{"compound": "lead indium titanium oxide Pb7In16TiO40", "space_group": "#42", "method": "DFT-r2SCAN", "magnetic moment [μ_B/atom]": 0.00}
{"compound": "calcium molybdenum oxide Ca3MoO6", "space_group": "#14", "method": "DFT-HSE06", "computed minimum direct band gap [eV]": 4.00, "computed Eg^SOC [eV]": 3.80}